* bare Cu(111), reaction [C6H5N]H* + RuO4 → [C6H5N]ORuO2(OH)* at a full inhibitor layer of aniline (bound by aniline → C6H6N* + ½ H2; 5.4 per nm²), less one molecule per cell,, 1.48 nm² cell, gas at 10 Pa: transition-state theory on optB88-vdW//r2SCAN+rVV10 (remark: not checked against measurements; the adsorbed precursor is ionized, so this holds only at about one per cell; with estimated vibrations) log10 of the net rate per site in s⁻¹, ignoring competing reactions (350 °C) -1.8
* clean c-TaN(100), distorted, reaction Ta(NMe2)5 → Ta(NMe2)4* + NMe2* (Ta(NMe2)5 = pentakis(dimethylamido)tantalum) at a full inhibitor layer of aniline (bound by aniline → C6H6N* + ½ H2; 3.9 per nm²), less one molecule per cell,, at a gas pressure of 10 Pa, in a 1.54 nm² simulation cell: transition-state theory on rev-vdW-DF2//r2SCAN+rVV10 (remark: not checked against measurements; from a constrained structure, not a true saddle; its electronic state is in doubt; the ideal slab's distortion is peculiar to this cell; with estimated vibrations) Arrhenius activation energy of the reaction from the adsorbed state (250 °C) 2.50 eV, log10 of the rate constant of the reaction from the adsorbed state in s⁻¹ (250 °C) -13.9, log10 of the reaction probability per collision (250 °C) -26.3
* amorphous SiO2 with 4.1 OH per 100 Å² of surface, reaction O-H* + RuCpEt(CO)2 → O-RuEt(CO)2* + CpH (RuCpEt(CO)2 = dicarbonyl(cyclopentadienyl)(ethyl)ruthenium) at a full inhibitor layer of acetic acid (bound by AcOH + OH* → C2H3O2* + H2O; 3.4 per nm²), less one molecule per cell,, supercell area of 1.45 nm²: r2SCAN+rVV10 (remark: one patch of a glass that a learned potential made; the slab has a lower form) reacting H-C distance at the transition state 1.46 Å, reacting Ru-O distance at the transition state 2.20 Å, reacting O-H distance at the transition state 1.18 Å, reacting Ru-C distance at the transition state (shortest of 5) 2.50 Å, reacting Ru-C distance at the transition state (longest of 5) 3.78 Å
* amorphous HfO2 with 6.7 OH per 100 Å² of surface, reaction Hf(NMe2)4 → HfC8H24N4(H)* (in which the surface's O-H bond parts, with what it took from the surface in brackets; Hf(NMe2)4 = tetrakis(dimethylamido)hafnium) at a full inhibitor layer of benzoic acid (bound by PhCOOH + OH* → C7H5O2* + H2O; 5.0 per nm²), supercell area of 1.19 nm²: rev-vdW-DF2//r2SCAN+rVV10 (remark: not checked against measurements; a surface atom is drawn up, over an unknown barrier; from a constrained structure, not a true saddle; one patch of a glass that a learned potential made) transition-state energy (relative to the separated reactants) 3.17 eV, activation barrier (from the adsorbed state) 3.82 eV
* bare W(110), reaction MoCp2H2 → MoH(C5H5)2* + H* (MoCp2H2 = bis(cyclopentadienyl)dihydridomolybdenum) at a full inhibitor layer of butanethiol (bound by BuSH → C4H9S* + ½ H2; 6.1 per nm²), less one molecule per cell,, 1.48 nm² cell: r2SCAN+rVV10 (remark: not checked against measurements; other bonds change too; the inhibitors move aside, over an unknown barrier; the reference layer relaxed to a lower form) reaction energy (from the separated reactants to the adsorbed products) -0.01 eV
* model Ru native oxide: disordered RuO2 overlayer on Ru(0001), 3.8 OH per nm², bis(ethylcyclopentadienyl)ruthenium adsorbed on a full inhibitor layer of butylphosphonic acid (bound by BuPO3H2 + OH* → PC4H10O3* + H2O; 3.8 per nm²), supercell area of 1.57 nm²: rev-vdW-DF2//r2SCAN+rVV10 (remark: not checked against measurements; its electronic state is in doubt; one patch of a glass that a learned potential made) molecular adsorption energy (negative if bound) -0.75 eV
* bare Co(0001) surface, reaction C2H5O* + H2O → EtOH + OH* at a full inhibitor layer of ethanol (bound by EtOH → C2H5O* + ½ H2; 5.4 per nm²), at a gas pressure of 10 Pa, in a 1.47 nm² simulation cell: transition-state theory on optB88-vdW//r2SCAN+rVV10 (remark: r2SCAN+rVV10 missed its lab check on layers' densities and losses; includes a rearrangement of the surface; the loss may only thin the layer; the top comes before the co-reactant splits) log10 of the net rate per site in s⁻¹, ignoring competing reactions (150 °C) -2.3, log10 of the net rate per site in s⁻¹, ignoring competing reactions (250 °C) -1.8, log10 of the net rate per site in s⁻¹, ignoring competing reactions (350 °C) -1.4, log10 of the net rate per site in s⁻¹, ignoring competing reactions (450 °C) -1.1
* a-MoO3 with 4.1 OH/nm² (Mo native oxide model), reaction O-H* + Ru(EtCp)2 → O-Ru(EtCp)* + EtCpH (Ru(EtCp)2 = bis(ethylcyclopentadienyl)ruthenium) at a full inhibitor layer of bis(dimethylamino)dimethylsilane (bound by SiMe2(NMe2)2 + H* → SiC4H12N* + C2H7N; 2.0 per nm²), at a gas pressure of 10 Pa, in a 1.46 nm² simulation cell: transition-state theory on optB88-vdW//r2SCAN+rVV10 (remark: not checked against measurements; a higher saddle may lie on the way; a spectator ligand has slipped on or left its metal; a structure isn't fully relaxed; no saddle was found; one patch of a glass that a learned potential made; the products lie above the transition state; with estimated vibrations) log10 of the net rate per site in s⁻¹, ignoring competing reactions (150 °C) -16.8, log10 of the net rate per site in s⁻¹, ignoring competing reactions (250 °C) -13.7, log10 of the net rate per site in s⁻¹, ignoring competing reactions (350 °C) -11.6
* Si(100)-(2×1), with one NH2 and one H on each dimer, and every NH2 on the same side of the row, reaction [C4H9S]* + Ru(tmm)(CO)3 → [C4H9S]Ru(tmm)(CO)2* + CO (Ru(tmm)(CO)3 = tricarbonyl(trimethylenemethane)ruthenium) at a full inhibitor layer of butanethiol (bound by BuSH + NH2* → C4H9S* + NH3; 3.4 per nm²), less one molecule per cell,, 1.18 nm² cell: rev-vdW-DF2//r2SCAN+rVV10 (remark: not checked against measurements; an unconfirmed saddle) transition-state energy (relative to the separated reactants) 1.31 eV, activation barrier (from the adsorbed state) 1.86 eV
* wurtzite ZnO(0001) surface hydroxylated with 5.6 OH/nm² at bridging sites, tetrakis(dimethylamido)hafnium adsorbed on a full inhibitor layer of aniline (bound by aniline + OH* → C6H6N* + H2O; 4.9 per nm²), supercell area of 1.44 nm²: optB88-vdW//r2SCAN+rVV10 (remark: not checked against measurements; the polar slab has an unscreened field) molecular adsorption energy (negative if bound) -0.88 eV
* native cobalt oxide, modelled as wurtzite CoO(0001) with 5.7 bridging OH/nm², reaction O-H* + MoO2Cl2 → O-MoO2Cl* + HCl at a full inhibitor layer of butylphosphonic acid (bound by BuPO3H2 → PC4H10O3* + H*; 2.8 per nm²), at a gas pressure of 10 Pa, in a 1.40 nm² simulation cell: transition-state theory on rev-vdW-DF2//r2SCAN+rVV10 (remark: not checked against measurements; an unconfirmed saddle; its electronic state is in doubt; other bonds change too; this method nearly closes the oxide's gap; with estimated vibrations) log10 of the net rate per site in s⁻¹, ignoring competing reactions (250 °C) -0.3, log10 of the net rate per site in s⁻¹, ignoring competing reactions (400 °C) -0.6, log10 of the net rate per site in s⁻¹, ignoring competing reactions (550 °C) -0.8
* bare Mo(110) surface, reaction MoO2Cl2 → MoO2Cl* + Cl* at a full inhibitor layer of (dimethylamino)dimethyl(octyl)silane (bound by SiMe2(nOct)(NMe2) → SiC12H28N* + ½ H2; 2.6 per nm²), supercell area of 1.54 nm²: r2SCAN+rVV10 (remark: not checked against measurements; the inhibitors move aside, over an unknown barrier; the top may be a constrained point on the way into the layer) transition-state energy (relative to the separated reactants) 0.22 eV